Q: What does r²SCAN+rVV10 give for HfZrS4 [C2/m] (remark: without LO-TO splitting)?
A: The top optical phonon is 332 cm-1.

Q: What does r²SCAN+U and HSE06 give for rhombohedral Ba4CoRe2O12 [R-3m]?
A: The strongest infrared line is 319 cm-1, the strongest infrared line's intensity is 4700 km/mol, the total infrared intensity is 18532 km/mol and the highest polar longitudinal frequency is 843 cm-1.

Task: estimate the r²SCAN+rVV10 result for rhombohedral BiSb3Te6 [R-3m].
Answer: rms displacement at 298 K (Bi, c) 0.139 Å, rms displacement at 298 K (Bi, perpendicular to c) 0.119 Å, rms displacement at 298 K (Sb, c) 0.148 Å, rms displacement at 298 K (Sb, perpendicular to c) 0.122 Å, rms displacement at 298 K (Te, c) 0.117 Å and rms displacement at 298 K (Te, perpendicular to c) 0.114 Å

Task: estimate the HSE06 hybrid DFT result for orthorhombic NaCHN4·H2O [Pmma].
Answer: electronic permittivity 2.33, refractive index 1.53, birefringence 0.205, reflectance below the gap 0.043 and electronic polarisability 7.35 Å³ per formula unit

Q: What does r2SCAN meta-GGA give for tetragonal Nb3Si2 [P4/mbm]?
A: The mean on site force constant (Nb) is 201 N/m and the mean on site force constant (Si) is 215 N/m.

Task: estimate the r2SCAN meta-GGA result for monoclinic Ba3Al10TiO20 [C2/m] (temp. 300 K).
Answer: lattice thermal conductivity within one 100 nm grain (a) 2.9 W/(m K), lattice thermal conductivity within one 100 nm grain (b) 2.4 W/(m K) and lattice thermal conductivity within one 100 nm grain (c) 3.4 W/(m K)

Q: What does r2SCAN meta-GGA give for TlPt2S3 [P-3m1] (at 600 K)?
A: The lattice thermal conductivity (a) is 1.5 W/(m K), the lattice thermal conductivity (b) is 1.5 W/(m K) and the lattice thermal conductivity (c) is 0.18 W/(m K).

Task: estimate the HSE06 with spin–orbit coupling result for hole transport in orthorhombic Ba2MgSbAs [Cmc2_1].
Answer: Seebeck coefficient at 300 K (doping 1e+18 per cm³) 436 μV/K, Seebeck coefficient at 300 K (doping 1e+19 per cm³) 251 μV/K, Seebeck coefficient at 300 K (doping 1e+20 per cm³) 111 μV/K and Seebeck coefficient at 300 K (doping 1e+21 per cm³) 27 μV/K